Simulation summary

Au$_2$Mg$_3$Pt [P4/mmm] by HSE12s -> N(E) within ~0.2 eV of E$_F$ 0.252 states/eV per atom
AsPt [P6$_3$/mmc], (10-10)-oriented surface, thickness t = 6.7 Å by HSE -> N(E) within ~0.2 eV of E$_F$ 0.538 states/eV per atom
Mg2Y3 [P4/mmm], (110) surface, 10.4 Å film by GGA-PBEsol -> N(E) within ~0.2 eV of E$_F$ 1.355 states/eV per atom
AgAl3 [P4/nmm] by optB86b-vdW -> N(E) within ~0.2 eV of E$_F$ 0.356 states/eV per atom
Pd2CuAl3 [P-3m1] by HSE -> N(E) within ~0.2 eV of E$_F$ 0.167 states/eV per atom
AlIn$_2$Zr$_3$ [P4/mmm], (110)-oriented surface, thickness t = 8.7 Å by DFT-LDA -> N(E) within ~0.2 eV of E$_F$ 1.020 states/eV per atom
Mn4Co3Ni [P4/mmm] by GGA-PBEsol -> N(E) within ~0.2 eV of E$_F$ 0.869 states/eV per atom, spin polarisation near the Fermi level 60.26 %, shear modulus (VRH average) 103.3 GPa, Young's modulus (Voigt–Reuss–Hill average) 265.1 GPa, C$_{11}$ 302.4 GPa, C$_{12}$ 166.2 GPa
YbRu2Ge2 [I4/mmm] by r2SCAN-L -> N(E) within ~0.2 eV of E$_F$ 0.436 states/eV per atom
HgTl [Pm-3m], (110)-oriented surface, thickness t = 5.3 Å by HSE03+SOC -> N(E) within ~0.2 eV of E$_F$ 0.575 states/eV per atom
Ge$_2$NiPdPt$_2$ [P3m1], (11-20)-oriented surface, thickness t = 8.0 Å by HISS -> N(E) within ~0.2 eV of E$_F$ 0.353 states/eV per atom
Mn$_4$NbZr [P-3m1], (10-10)-oriented surface, thickness t = 4.2 Å by r2SCAN+rVV10 -> N(E) within ~0.2 eV of E$_F$ 0.927 states/eV per atom, spin polarisation near the Fermi level -4.94 %, highest spin magnetic moment among all atomic sites 4.052 μB
SeTeZr [C2/m], free-standing 2D crystal, 2 layers thick by DFT-LDA -> N(E) within ~0.2 eV of E$_F$ 0.150 states/eV per atom
MgNiTb [Cmcm] by HSEsol -> N(E) within ~0.2 eV of E$_F$ 0.501 states/eV per atom, spin polarisation near the Fermi level -2.06 %, highest spin magnetic moment among all atomic sites 6.089 μB
Sc2SbSe [P-6m2], (11-20) surface, 5.9 Å film by mBEEF -> N(E) within ~0.2 eV of E$_F$ 0.515 states/eV per atom
Cu$_4$GaY$_5$ [P4/mmm], (110)-oriented surface, thickness t = 4.9 Å by GGA-PBEsol (remark: doubtful) -> N(E) within ~0.2 eV of E$_F$ 1.224 states/eV per atom
Ir2PtGe4 [C2/m], (001) surface, 5.6 Å film by GGA-PBEsol -> N(E) within ~0.2 eV of E$_F$ 0.632 states/eV per atom
Co$_3$Fe$_4$, slab cut parallel to the (001) plane, thickness ≈ 10 Å, indexed as {100} in the underlying cubic cell, Ru substituted for the outermost Fe by DFT-LDA -> N(E) within ~0.2 eV of E$_F$ 1.751 states/eV per atom, spin polarisation near the Fermi level -27.49 %, highest spin magnetic moment among all atomic sites 2.620 μB
V2W [P-3m1], (10-10) surface, 7.3 Å film by DFT-LDA -> N(E) within ~0.2 eV of E$_F$ 1.301 states/eV per atom
S$_3$Ta$_2$ [P2$_1$/m], (110)-oriented surface, thickness t = 5.7 Å by GGA-PBEsol -> N(E) within ~0.2 eV of E$_F$ 0.259 states/eV per atom
Cr$_2$S$_4$Zr [C2/m] by r²SCAN -> N(E) within ~0.2 eV of E$_F$ 0.359 states/eV per atom, spin polarisation near the Fermi level 35.57 %, highest spin magnetic moment among all atomic sites 3.065 μB
La2CoPtGe4 [Amm2], (010) surface, 8.6 Å film by GGA-PBEsol -> N(E) within ~0.2 eV of E$_F$ 0.592 states/eV per atom
FeRuSnZr [F-43m], (110)-oriented surface, thickness t = 8.9 Å by GGA-PBEsol -> N(E) within ~0.2 eV of E$_F$ 0.822 states/eV per atom, spin polarisation near the Fermi level -54.51 %, highest spin magnetic moment among all atomic sites 1.766 μB
GaIr$_2$W [P4/mmm], (110)-oriented surface, thickness t = 10.0 Å by HSE (remark: doubtful) -> N(E) within ~0.2 eV of E$_F$ 0.447 states/eV per atom
AgAl$_4$Co$_2$Ir [R-3m], (11-20)-oriented surface, thickness t = 6.3 Å by HSE (remark: doubtful) -> N(E) within ~0.2 eV of E$_F$ 0.342 states/eV per atom